Compound  Symmetry  Case  Method  Remark  Surface energy [J/m2]  measured
gold (Au)  Im-3m, #229  (311)-oriented surface, 3.4 Å film  HSE06 hybrid DFT  doubtful: it includes the strain energy of another functional's geometry  1.03  Au (Fm-3m): mean surface energy 1.41 J/m² (near melting point)
(100)-oriented BaCuFSe surface  P4/nmm, #129  6.2 Å film  SevenNet-l3i5+D3(BJ) (machine-learned potential)  -  0.61  -
(010)-oriented Cs<sub>2</sub>STe<sub>2</sub>Zn<sub>2</sub> surface  C2/m, #12  11.0 Å film  OFR2  doubtful: it includes the strain energy of another functional's geometry  0.27  -
(100)-oriented Ge<sub>2</sub>Hf<sub>3</sub>Ni surface  Pnma, #62  10.6 Å film  MACE-MPA-0 (machine-learned potential)  -  1.77  -
(001)-oriented La<sub>5</sub>SiTe<sub>4</sub> surface  I4/m, #87  12.7 Å film  r²SCAN+SOC  doubtful: it includes the strain energy of another functional's geometry  0.48  -
FeCo2Ni  R3m  (11-20) surface, 6.2 Å film  PET-OMat-S (machine-learned potential)  -  2.44  -
(001)-oriented CoGa<sub>2</sub>Ti surface  Cmcm, #63  9.2 Å film  MACE-MPA-0 (machine-learned potential)  -  1.71  -
(10-10)-oriented Mg<sub>2</sub>RhSi surface  P6<sub>3</sub>/mmc, #194  3.6 Å film  DFT (PBEsol)  -  1.51  -
(11-20)-oriented AsPSb<sub>2</sub>Zr<sub>4</sub> surface  P-3m1, #164  9.6 Å film  HSE06 hybrid DFT  doubtful: it includes the strain energy of another functional's geometry  1.58  -
(11-20)-oriented In<sub>3</sub>Te surface  R-3m, #166  6.2 Å film  HSE06 hybrid DFT  doubtful: it includes the strain energy of another functional's geometry  0.27  -
(110)-oriented FePd<sub>4</sub>Pt<sub>4</sub> surface  I4/mmm, #139  17.4 Å film  optPBE-vdW  doubtful: it includes the strain energy of another functional's geometry  1.70  -
(100)-oriented IrMnP<sub>2</sub>Sr surface  I-4m2, #119  3.9 Å film  DFT (PBEsol)  -  1.37  -
(10-10)-oriented Ba<sub>5</sub>Ca surface  P-62m, #189  12.8 Å film  DFT (PBEsol)  doubtful: the cells may differ in a second way, such as a distortion that only some of them made, so their differences needn't come from the stated change  0.40  -
NbCoB2  Pnma  (010) surface, 4.7 Å film  HSE06 hybrid DFT  doubtful: it includes the strain energy of another functional's geometry  3.52  -
MnCo4  I4/m  (110) surface, 3.9 Å film  r²SCAN+SOC  -  2.39  -
(110)-oriented NSeTi<sub>3</sub> surface  Cmcm, #63  12.2 Å film  DFT-LDA  doubtful: it includes the strain energy of another functional's geometry  2.04  -
InGa4As2Sb3  I-4m2  (100) surface, 6.4 Å film  HISS  doubtful: it includes the strain energy of another functional's geometry  0.62  -
(100)-oriented SSe<sub>4</sub>Sr<sub>5</sub> surface  I4/mmm, #139  6.5 Å film  HISS  doubtful: it includes the strain energy of another functional's geometry  0.87  -
(110)-oriented InPdRhY surface  F-43m, #216  7.0 Å film  HSE06 hybrid DFT  doubtful: it includes the strain energy of another functional's geometry  1.11  -
(010)-oriented Au<sub>5</sub>Ta surface  Amm2, #38  8.4 Å film  r2SCAN meta-GGA  doubtful: the cells may differ in a second way, such as a distortion that only some of them made, so their differences needn't come from the stated change  1.08  -
(010)-oriented AlGa<sub>2</sub>P<sub>2</sub>Sb surface  Cm, #8  6.0 Å film  HSE06 hybrid DFT  -  0.77  -
(001)-oriented Ge<sub>2</sub>PdY surface  Cmcm, #63  6.4 Å film  SevenNet-l3i5 (machine-learned potential)  -  0.80  -
(001)-oriented F<sub>6</sub>GaY surface  Fm-3m, #225  16.2 Å film  r²SCAN+D3(BJ)-ATM  -  0.76  -
(010)-oriented CdS<sub>4</sub>Zn<sub>3</sub> surface  Cm, #8  7.7 Å film  HSE06 hybrid DFT  -  0.37  -
(110)-oriented La<sub>2</sub>MgZn surface  P4/mmm, #123  8.0 Å film  MACE-MPA-0 (machine-learned potential)  -  0.72  -
TaSe4  P4/mcc  (110) surface, 8.3 Å film  r2SCAN meta-GGA  -  0.07  -
(11-20)-oriented AgAl<sub>6</sub> surface  R-3m, #166  4.3 Å film  EAM (force field)  -  1.12  -
(001)-oriented Cu<sub>4</sub>P<sub>2</sub>Y surface  P4<sub>2</sub>/mnm, #136  9.4 Å film  HISS  doubtful: it includes the strain energy of another functional's geometry  1.30  -
nickel arsenide sulfide (NiAsS)  Pca2<sub>1</sub>, #29  (010)-oriented surface, 5.6 Å film  MACE-MPA-0 (machine-learned potential)  -  0.62  -
(110)-oriented AuMoZr<sub>2</sub> surface  P4/mmm, #123  4.8 Å film  PET-OMAD-S (machine-learned potential)  -  1.70  -
Sr3MgIn2  P4/mmm  (110) surface, 5.7 Å film  r²SCAN+SOC  doubtful: it includes the strain energy of another functional's geometry  0.55  -
(100)-oriented Cd<sub>2</sub>SeTe<sub>2</sub>Zn surface  Cmc2<sub>1</sub>, #36  6.6 Å film  DFT (PBEsol)  -  0.30  -